We ran LDA+SOC on Hf2SSeTe2 in P3m1 and found that its theoretical band gap is 0.00 eV.

We ran HSE on SrCdAg5 in I-4m2 and found that its theoretical band gap is 0.00 eV.

When K2HfCl2I4 in C2/m (+2.4% uniaxial strain along [001], other dimensions held) is calculated with RS-DDH, the theoretical band gap is 4.12 eV.

When Mg2HgZnTe4 in Pmm2 (-0.8% biaxial strain in the (100) plane) is calculated with HSE, the theoretical band gap is 1.86 eV.

When Y3PSe2 in C2/m is calculated with HSE, the theoretical band gap is 0.00 eV.

We ran HSE on Zr2Ir3Cd2 in R-3m and found that its theoretical band gap is 0.00 eV.

When FrK3I4 in Cmmm is calculated with GGA-PBEsol, the theoretical band gap is 3.64 eV.

When BaMg3La2 in P4/mmm (-1.5% uniaxial strain along [110]) is calculated with HSE, the theoretical band gap is 0.00 eV.